When BaMgAg2P2O8 in #147 is calculated with PBEsol, the lowest zone-center optical phonon frequency (negative if imaginary) is 54.63 cm⁻¹, the average electronic part of the relative permittivity is 3.575, the directionally averaged long-wavelength refractive index is 1.891 and the birefringence (ne − no) is -0.018.
When intermetallic MgNbCu2 in #225 is calculated with LDA, the lowest zone-center optical phonon frequency (negative if imaginary) is 151.2 cm⁻¹.
We ran SevenNet-0 (machine-learned potential) on hafnium titanium bismuth antimonide (Hf2Ti2BiSb) in #107 and found that its lowest zone-center optical phonon frequency (negative if imaginary) is 51.30 cm⁻¹.
When intermetallic TaW7 in #123 is calculated with PET-MAD-S 1.6 (machine-learned potential), the lowest zone-center optical phonon frequency (negative if imaginary) is 119.4 cm⁻¹.